{"compound": "CoGe(100) on top of InP(110)", "method": "r2SCAN+rVV10", "shortest distance across [Å]": 2.14, "interface dipole [eV]": 0.23}
{"compound": "ErMg(110) on top of ZrSe₂(0001)", "method": "r2SCAN+rVV10", "shortest distance across [Å]": 2.60, "interface dipole [eV]": -1.52}